DFT results

Calculations on perovskite-phase BaZrO3 with 2 erbium substituted for zirconium and 1 oxygen vacancy for every 8 formula units (lowest arrangement found, stress-free, space group Pmm2) with r2SCAN+rVV10 (remark: not checked against measurements) yield a maximum displacement of oxygen atoms from their ideal sites of 0.41 Å.
With r2SCAN+rVV10, we obtain for perovskite BaTiO3 with 1 Na for Ba and 1 F for O in 8 formula units (lowest arrangement found, stress-free, space group P1) (remark: not checked against measurements; functionals give different space groups) a maximum displacement of oxygen atoms from their ideal sites of 0.07 Å and a maximum displacement of fluorine atoms from their ideal sites of 0.03 Å.